Computed values

| Crystal | Space group | System | Functional | Result |
|---|---|---|---|---|
| SiP$_2$Se$_6$ | R3, rhombohedral | - | r2SCAN+rVV10 and r2SCAN | maximum squared thickness-shear coupling factor 0.6 %; largest effective transverse piezoelectric coefficient of a clamped film 0.20 C/m2; max. energy harvesting FoM 0.32 GPa |
| Tm(HCO2)3 | R3m | holes | HSE | 300 K Seebeck coefficient when doped to 1e+18 carriers per cubic centimeter 783 μV K⁻¹; 300 K Seebeck coefficient when doped to 1e+19 carriers per cubic centimeter 585 μV K⁻¹; 300 K Seebeck coefficient when doped to 1e+20 carriers per cubic centimeter 386 μV K⁻¹; 300 K Seebeck coefficient when doped to 1e+21 carriers per cubic centimeter 188 μV K⁻¹ |
| Y$_2$Ti$_3$O$_9$ | Pnma, orthorhombic | - | HSE | high-frequency dielectric constant ε$_∞$ 5.10; refractive index 2.26; optical birefringence 0.028; reflectance R (hν < E$_g$) 0.149; α$_e$ 22.6 Å³ per formula unit |
| MgMn$_2$O$_8$ | P$\bar{3}$m1, trigonal | - | r2SCAN+rVV10 | E$_{form}$ -1.50 eV/atom |